DFT results

Within r2SCAN, an O vacancy with 2 N in place of 2 O beside it near the interface of monoclinic HfO2(001) on amorphous SiO2 (distance to interface 1 = 0.7 Å, in m-HfO2) (remark: one site in one model; one charge is only metastable; involves a charge at which two N have bonded as N2 or its anion; the defect moves or rebonds away from this site; the same calculation in HSE06 missed its lab check) is found to have an E(+6/+5) − Ev, m-HfO2 of -0.22 eV.